DFT results

According to GGA-PBEsol, CdCu<sub>2</sub> [#194] has a density of states within about 0.4 eV of the Fermi level of 0.351 states/eV per atom.

According to GGA-PBEsol, La<sub>5</sub>Si<sub>3</sub> [#193] has a density of 5.670 g/cm³, a mean distance to the nearest neighbour of 3.087 Å, a lattice constant a of 8.861 Å, a lattice constant c of 6.708 Å and a mean distance from the Si site to its 11 nearest neighbours of 3.359 Å. In the lab, La5Si3 (I4/mcm) shows a density of 5.828 g/cm³ (X-ray).